Computed values

Within r2SCAN, CsPr5Ru9Ir3Si10Sb2 (space group Pmm2, no. 25) is found to have a formation energy of -0.88 eV atom⁻¹. MnBr2 (space group P-3m1) was studied in r2SCAN+rVV10, where its magnetization M equals 0.00 μB per atom. The (110) surface plane of KPb12MoS14 (space group P1, no. 1) was studied in r2SCAN+rVV10, where its specific surface energy equals 0.46 J/m². Within r2SCAN, a neutral O vacancy in KBa7Bi4Sc4O24 (space group P-43m) is found to have a M_tot(with vacancy) − M_tot(pristine) of 0.00 μ_B. Within HSE06, Sn2TeSe (space group P21/c) is found to have a calculated band gap of 0.78 eV. Within r2SCAN, Be4Si3BC3N (space group P63mc, no. 186) is found to have a formation energy of -0.37 eV atom⁻¹. LiVO2(OH)2 (space group C2, no. 5) was studied in HSE06, where its calculated band gap equals 4.73 eV. Within r2SCAN+rVV10, OsAs4 (space group P21/c, no. 14) is found to have a calculated band gap of 0.17 eV.